[DFT-r2SCAN] tetragonal NbGeSb (#129): ε′(633 nm) = 22, imaginary part of the relative permittivity at 633 nm = 17